First-principles data

When KIrS2 [R-3m] is calculated with HSE06 hybrid DFT, the calculated least direct gap is 2.50 eV. When Sr2SbI [R-3m] is calculated with r2SCAN+rVV10, the net moment is 0.00 μB per atom.